VMoC [#156], under biaxial strain of -1% in the (11-20) plane
functional: rev-vdW-DF2
atomic volume: 11.5 Å³/atom